Calculated properties

GaN (gallium(III) nitride), S$_{N}$–Cd$_{Ga}$ complex, ground-state structure at each charge state q | HSE (remark: not checked against measurements) | charge-state transition level (0/1+) referenced to the VBM 0.11 eV | ∂(ε(+1/0) − E$_{VBM}$)/∂P -3 meV/GPa | pressure dependence of the (+1/0) level depth below E$_C$, d(E$_C$ − E$_T$)/dP 41 meV/GPa
Si(100)-(2×1) with 0.5 ML NH$_2$ and 0.5 ML H (one of each on every dimer, NH$_2$ all on one side of the row), band of the Si-N stretch of NH bonded to Hf and Si (one mode per cell) at the reacting site after the step N-H* + Hf(NEtMe)4 → N-Hf(NEtMe)3* + HNEtMe, cell area 1.2 nm² | rev-vdW-DF2 (remark: the product may have lower forms) | bond length averaged over the stretching bonds 1.735 Å
Mo (molybdenum) (Im-3m, No. 229), randomly distributed substitutional Cu on Mo sites, 6.0 defects per 100 lattice sites, static lattice, directionally averaged | LDA + Kubo-Greenwood on PBEsol geometries | ρ$_{res}$ 33.1 μΩ-cm | concentration-normalised residual resistivity of the defects 5.5 μΩ cm per % of sites
amorphous oxide with a metal composition of In:Ga:Zn = 2:1:2, Ga atom (bonded to 5 O; 2.95 Å from the defect) at interstitial H (charge -1; as a hydroxyl; nearest metals In at 2.7 Å, Zn at 2.7 Å, Zn at 2.7 Å, Ga at 2.9 Å and Zn at 3.0 Å) | r²SCAN (remark: such values missed their lab check; a learned potential made the glass; metals trap two of the electrons, and in HSE06 such forms are almost never as stable as charge +1; includes a lasting rearrangement of the glass) | ⁷¹Ga QCC (C_Q) -16.1 MHz | electric-field-gradient (EFG) asymmetry η 0.61
protonolysis reaction GeHF$_3$(g) + HF(g) → GeF$_4$(g) + H$_2$(g) | ωB97X-D3(BJ) | Δ‡S at 298 K and 1 bar (singlet PES, referenced to separated reactants) -131.2 J/(mol K) | ZPE contribution to ΔH‡ relative to the separated reactants on the singlet surface -2.4 kJ/mol
MgO (Fm-3m), Ga on Mg's site next to N on O's site, charge 0, atom: Ga with 1 N at 1.92 Å and 5 O at 2.10 to 2.11 Å, part of the defect | PBEsol ΔSCF on r2SCAN geometries (remark: such values missed their lab check, which had only other elements) | Ga 2p BE shift referenced to the gallium-on-magnesium defect with charge +1 -0.86 eV
m-hafnium dioxide, point defect As$_{O}$, net defect charge +1, arsenic displaced on relaxation to a quasi-interstitial position by the empty threefold oxygen site | GGA-PBEsol | As–Hf distance for the 2nd nearest Hf atom among the neighbors of As and of its initial site 2.58 Å | As–Hf bond-stretching force constant k (2nd closest Hf among the neighbours of As and of its original site) 8.3 eV/Å² | 3rd shortest As–O distance, counting neighbors of As and of its unrelaxed position 3.09 Å | As–O stretching force constant for the 3rd nearest O among the neighbors of As and of its initial site 1.7 eV/Å² | As–O distance (4th nearest O among the neighbors of As and of its original site) 3.14 Å | As–O stretching force constant for the 4th nearest O among the neighbors of As and of its initial site 1.0 eV/Å²
zinc blende ZnO with Li on 4.17% of the cation sites and Sc on 4.17% of the cation sites, stress-free, one quasi-random Zn44Li2Sc2O48 cell | r2SCAN+rVV10 (remark: not checked against measurements) | lattice constant a 4.544 Å
hydroxylated monoclinic ZrO$_2$(-111) surface (4.5 bridging OH/nm²), C atom (in C11H19O2; bonded to 4 C; one of 2 alike) of reacted 2,2,6,6-tetramethyl-3,5-heptanedione (enol) (split into C11H19O2 (on Zr) and H (on O)), coverage = 0.56/nm2 | HSE06 ΔSCF on r2SCAN+rVV10 geometries (remark: its lab check passed, but had no case like this; other products may be lower) | C 1s binding energy (referenced to the vacuum level of the adsorbate-free surface, calibrated to one measured line) 290.25 eV
HfZrO4 (Pc), Al on Hf's site next to N on O's site, polar orthorhombic phase, Hf and Zr in alternate (001) planes, charge -1, spin 1/2, on the O site with 2 Hf and 1 Zr at a mean 2.11 Å, about C1 symmetry, nucleus: O with 2 Hf at 2.02 to 2.16 Å and 1 Zr at 2.16 Å, 2.69 Å from the atom with the most spin | DD-PBE0 on HSE06 geometries (remark: this charge is never the stable one) | isotropic ¹⁷O hyperfine constant A$_{iso}$ -14.8 MHz | anisotropic part b of the ¹⁷O hyperfine interaction (A∥ = a$_{iso}$ + 2b) -7.45 MHz | ¹⁷O quadrupole coupling constant 1.52 MHz | site spin magnetisation (Voronoi-cell integration) 0.044 electrons
Si diffusion along the coincidence interface of Cu(111) with β-Si3N4(0001), matched at 9:1 surface cells, rotated by 0°, Si3N4 strained by -0.3% and -0.3% | RPBE (remark: the same calculation in r2SCAN missed its lab check; an idealized interface; may depend on the cell's width) | activation energy in the easiest direction minus the bulk value 0.10 eV | activation energy in the easiest direction minus the bulk value, plus the segregation energy -0.23 eV
Si-terminated bare CoSi$_2$(111) surface (outermost trilayer Si-Co-Si), Co atom (bonded to 4 C and Co) of intact adsorbed Co2(CO)8, coverage = 0.91/nm2 | r2SCAN ΔSCF on r2SCAN+rVV10 geometries (remark: its lab check passed, but had no case like this; its calibration, in a metal, may not carry over; at best metastable, as a reacted form is lower; a charge-transfer final state, so the main line may lie higher; less sure for a transition metal in a compound) | Co 2p3/2 core-level binding energy relative to E$_F$ (calibrated against one experimental peak) 780.41 eV
Si0.5Ge0.5(100)-(2×1), with one H on each dimer atom, etch step H(g) → H (on the site's neighbour Si), with the surface's Si-Si parted (the first reaction of H• near the Ge-Si back bond of (*Ge)(*Si)(*SiH)GeH), near the site: one Si that starts bonded to Si at 2.34, Si at 2.36, Si at 2.39 and Ge at 2.40 Å, 1.22 nm² cell | r2SCAN+rVV10 (remark: its k-points omit Γ, so the gap may be too wide; one random arrangement of the alloy) | position of the slab's highest filled level prior to reaction, with the vacuum level set to zero -5.06 eV | E$_{LUMO}$ (slab, before reaction, vs. vacuum) -3.38 eV
OH-terminated β-Ga$_2$O$_3$(010) with 5.8 terminal and 5.8 bridging hydroxyls per nm², Ga atom (in CH3Ga; bonded to C, and to 4 O of the surface) of the adsorbed product of the step O-H* + O-GaMe2* → (O)2GaMe* + CH4 (earlier: GaMe3 binds at O-H and loses Me as CH4), coverage = 0.73/nm2 | HSE06 ΔSCF on r2SCAN+rVV10 geometries (remark: not checked against measurements; the product may have lower forms) | chemical shift of the Ga 2p3/2 binding energy referenced to Ga bonded to 3 C in trimethylgallium (TMG) vapor -0.89 eV
homogeneous gas reaction in which Pt(CH$_2$CHCH$_2$)$_2$ oxidatively adds CH$_3$CH$_2$I to afford Pt(CH$_2$CHCH$_2$)$_2$(C$_2$H$_5$)I | ωB97X-D3(BJ) | Pt Hirshfeld charge (first reactant) 0.27 e | C–I interatomic distance for the bond undergoing reaction in the second reactant 2.13 Å | Mayer bond order of the second reactant's reacting carbon–iodine bond 1.03 | Hirshfeld atomic charge of C at the reaction center in reactant 2 -0.08 e
Ga vacancy near the Al$_2$O$_3$/Ga-terminated GaAs(001) interface, distance into GaAs from interface 1 of 3.2 Å, interface 1 being the upper (001) face of GaAs with cation termination, against Al$_2$O$_3$, neighbours 4 As | HSE (remark: one site in one model; a metastable level; not converged with the cell's size; this method missed its lab check) | E$_t$ − E$_v$ (-2/-3), GaAs 0.74 eV | trap depth below the GaAs conduction band edge, -2/-3 transition 0.51 eV | defect level (-2/-3) above E$_V$ of a-Al$_2$O$_3$ 3.49 eV | separation between the amorphous Al$_2$O$_3$ conduction-band edge and the -2/-3 trap level, E$_C$ − E$_t$ 1.95 eV
oxidation of the Si-Si bond in the Si(OH)$_3$-Si(SiH$_3$)$_2$GeH$_3$ cluster (a model for SiGe) by the HO$_2$⁻ anion in aqueous medium, stepwise oxidative pathway, 1 M etchant, 3 added explicit waters | PBE0-D3(BJ)/SMD//B3LYP-D4 (remark: this method missed its lab check) | Gibbs energy change ΔG for forming the prereaction complex from the separated reactants at 25 °C -21.7 kJ/mol | free energy of the Si–O bond-forming transition state TS1 relative to the isolated reactants at 25 °C 23.7 kJ/mol | Gibbs free energy change for forming the intermediate adduct from the separated reactants at 25 °C -1.7 kJ/mol | ΔG(isolated reactants → TS2) at 25 °C (Si-O formation, Si-Si and O-O cleavage and 2 H transfers in TS2) 18.3 kJ/mol | product-complex free energy at 25 °C, referenced to the free reactants -506.8 kJ/mol
unsupported 6-cation-layer (010) slab cleaved from ferroelectric o-ZrO$_2$ (Pca21), polar axis c, unpassivated 2×1 cell, 1 Si replacing Zr in a 54 Å² cell, dopants in the surface layer of cations | PBEsol on r2SCAN+rVV10 geometries (remark: not checked against measurements) | silicon doping energy ΔE for film + SiO2 (α-cristobalite) → doped film + ZrO$_2$ (monoclinic) -0.173 eV per Si | vacuum-level step change ΔΔE_vac (doped minus undoped, dopant side minus opposite side) -0.10 eV
decomposition of surface-bound CH$_2$CH(CH$_2$)O to surface-bound CH$_2$CHCH$_2$ and oxygen adatom on Pt(111) | optB88-vdW//rev-vdW-DF2 (remark: not checked against measurements) | Δ$_r$E for separately adsorbed species -0.25 eV
amorphous In-Zn-O with In:Zn = 1:3, Zn atom (bonded to 4 O; 3.22 Å from the defect) at an O vacancy (charge +2; the missing O was bonded to 2 In and 2 Zn; nearest metals Zn at 2.1 Å, Zn at 2.5 Å, In at 2.5 Å, Zn at 2.9 Å and In at 2.9 Å) | r²SCAN (remark: not checked against measurements; a learned potential made the glass; includes a lasting rearrangement of the glass; without the cell's charged background, about 0.2 eV higher per unit of positive charge; with the core hole its sign may differ) | ΔE$_B$(Zn 1s, initial state) with respect to the pristine-film Zn average 0.15 eV | Zn 1s BE shift (initial state only, same atom, defective minus pristine) 0.32 eV
β-phase Si$_3$N$_4$(0001) with 6.0 OH and 6.0 NH per square nanometre and ClF$_3$ adsorbed on it, not dissociated, surface concentration 0.67E14 cm-2 | r2SCAN+rVV10 (remark: the surface is metastable, as it has a lower form; at best metastable, as a reacted form is lower in r2SCAN+rVV10) | energy cost of deforming the surface to its adsorbed geometry 0.38 eV | adsorbate deformation energy 0.24 eV | adsorbate-surface interaction energy E$_{int}$ at the adsorbed geometry -1.25 eV | change in nonlocal dispersion energy on adsorption -0.19 eV | change in vibrational zero-point energy (ZPE) due to adsorption 0.02 eV | highest-frequency harmonic mode of the adsorbate 683 cm^-1
AlH$_2$(CH$_2$CHCH$_2$) on the Al-terminated (100) surface of NiAl | detailed balance with unit sticking on rev-vdW-DF2 (remark: this method missed its lab check on binding energies; some starts fell apart, so it may be short-lived) | log10(k$_{des}$/s⁻¹) at 200 °C -15.7 | log10(k$_{des}$/s⁻¹) at 300 °C -9.6 | log10(k$_{des}$/s⁻¹) at 400 °C -5.4
fifth transition state in the aqueous cleavage of the Si-O bond of SiF3-OSiH3 (a cluster model of SiO2) by H3PO4, 4 further explicit waters, etchant at 1 mol/L, associative path; at this point: Si-O breaks | ωB97M-V/SMD//B3LYP-D4 | WBI of the Si–O bond to the leaving group 0.22 | IAO charge on the central Si atom 1.96 e | q$_{IAO}$(leaving O) -0.83 e
isolated Mo adatom on single-layer MoSe$_2$, before reaction with the surface | GGA-PBEsol (remark: the same calculation in r2SCAN+rVV10 missed its lab check) | E$_b$ = E$_{slab}$ + E$_{atom}$ − E$_{slab}$+atom 1.45 eV
N3≡Ga• dangling bond near the SiO$_2$/GaN polar-face interfaces, 0.7 Å into the GaN from interface 1, the Ga face, (0001), of GaN against SiO2, total charge 0, reaction: among the atoms of Ga-H + HF, a step that breaks Ga-O and F-H and forms Ga-F and H-H | r2SCAN+rVV10 (remark: one path at one site in one model; a more direct path may be much lower; the H2 is bound to the site; an end point may not be fully relaxed; the top is that of the reactants' approach, before the bond breaks; more than one step, with one saddle converged; not checked against measurements) | transition-state energy E$_{TS}$ referenced to the isolated neutral passivated dangling bond and HF(g) -0.09 eV
W/o-HfO$_2$/W stack in short circuit ((001)-oriented Pca2_1 film, (110)-oriented metal), 8 cation planes thick, bcc W strained to fit the film, abrupt single-domain model, polarization counted from cubic fluorite, with 1/2 O removed for each outermost cation at its top interface | RPBE on r2SCAN+rVV10 geometries (remark: not checked against measurements; such voltages were far off in lab checks, mostly with the wrong sign) | internal bias voltage at zero displacement field (top minus bottom electron barrier height) -0.36 V
breaking of the Sc-N bond in a cluster model of ScN, ScCl$_2$(H$_2$O)-NHSc(OH)$_2$(H$_2$O), on reaction with OH⁻ in the aqueous phase, explicit solvation by 3 extra waters, 1 molar etchant, hydrolytic mechanism | ωB97M-V/SMD//B3LYP-D4 (remark: this method missed its lab check; includes the metal's uptake of water; the metal may hold too few waters; forms with a further bridge, which can be much lower, were left out) | Gibbs energy change ΔG for forming the prereaction complex from the separated reactants at 25 °C -128.0 kJ/mol | G$_{rel}$(TS) referenced to separated reactants, Sc-N bond cleavage plus H transfer, 25 °C -74.1 kJ/mol | product-complex free energy at 25 °C, referenced to the free reactants -184.3 kJ/mol
cubic ZnS (F-43m) with Al/(Al+Zn) = 6.25% (1.6×10²¹ cm⁻³), neutral dopants in a periodic supercell, undoped r2SCAN lattice parameters, without SOC | TASK on r2SCAN geometries (remark: not checked against measurements) | doping-induced valence band edge shift (aligned at the host cores) -0.125 eV | unfolded spectral weight of the valence band maximum 94 % | Al contribution to the valence band maximum 0.2 % | energy shift of the bottom of the conduction band on doping, with the cores of the host atoms lined up -0.123 eV | spectral weight retained by the conduction band edge 100 % | projection of the CBM state onto Al 2.2 %
near-interface Si vacancy in HfSiO$_4$/Si(001), Si side of interface 1 (upper Si(001) face adjoining HfSiO$_4$), depth 8.6 Å, site with 4 Si neighbors | HSE (remark: one site in one model; one charge is only metastable; a nearby site is lower; a lower state of another sort isn't counted; this method missed its lab check) | trap energy E$_T$ − E$_V$ for the +2/+1 transition, referenced to the Si valence band -0.23 eV | E$_C$ − E$_t$ (+2/+1, Si) 1.35 eV | defect level (+2/+1) above E$_V$ of a-HfSiO$_4$ 2.62 eV | separation between the amorphous HfSiO$_4$ conduction-band edge and the +2/+1 trap level, E$_C$ − E$_t$ 3.28 eV
gaseous HfCl3(hmds), name: (bis(trimethylsilyl)amido)trichlorohafnium | binary-encounter-Bethe (BEB) theory on G0W0 levels//ωB97X-D3(BJ) (remark: not checked against measurements) | electron-impact ionization rate constant (Maxwellian EEDF, T$_e$ = 2 eV) 7.9e-16 m³/s | electron-impact ionization rate constant (Maxwellian EEDF, T$_e$ = 3 eV) 7.5e-15 m³/s | electron-impact ionization rate constant (Maxwellian EEDF, T$_e$ = 5 eV) 5.4e-14 m³/s | electron-impact ionization rate constant (Maxwellian EEDF, T$_e$ = 10 eV) 2.9e-13 m³/s
interstitial H in the SiO$_2$/Si(110) interface region, Δz = 0.3 Å into Si from interface 1, 1 Si bonded in the +1 state, 1 Si in the -1 state | HSE (remark: one site in one model; this method missed its lab check) | trap energy E$_T$ − E$_V$ for the +1/-1 transition, referenced to the Si valence band 0.93 eV | E$_C$ − E$_t$ (+1/-1, Si) 0.19 eV | defect level (+1/-1) above E$_V$ of a-SiO$_2$ 4.47 eV | separation between the amorphous SiO$_2$ conduction-band edge and the +1/-1 trap level, E$_C$ − E$_t$ 3.01 eV
a-Ta$_2$O$_5$, one Ne atom, most favorable site in one cell, center to nearest glass atom 3.07 Å before insertion, shortest contact after insertion 3.07 Å for Ne–O | r2SCAN+rVV10 (remark: not checked against measurements; a learned potential made the glass) | incorporation energy relative to the isolated gas species (negative if bound) -0.19 eV | ZPE correction to E$_{sol}$ 0.01 eV